First-principles data

r²SCAN+rVV10 gives C13H8Br2ClN3O2 (P-1) a conduction-band effective mass at 19° from the normal to the (001) plane of 3.3 m_0, an electron effective mass at 26° from [1−10] of 4.9 m_0 and an electron effective mass at 7° from [110] of 14 m_0.
DFT-r2SCAN gives RbZnPO<sub>4</sub> (P2<sub>1</sub>, No. 4) an average volume of rubidium atoms by Bader partitioning of 26.3 Å³, an average volume of zinc atoms by Bader partitioning of 10.9 Å³, an average volume of phosphorus atoms by Bader partitioning of 2.8 Å³ and an average volume of oxygen atoms by Bader partitioning of 16.6 Å³.
DFT-HSE06 predicts that Sr<sub>2</sub>B<sub>5</sub>O<sub>9</sub>(OH) (P2<sub>1</sub>/c, No. 14) has a computed bandgap of 6.60 eV.
r²SCAN shifted to the HSE06 gap gives Li3YSe3 (R-3) a refractive index n (λ → ∞) of 2.22, an electronic dielectric constant of 4.95, a n(589 nm) of 2.34, a long-wavelength birefringence of 0.022, a birefringence Δn at 589 nm of 0.030 and an Abbe no. of 14.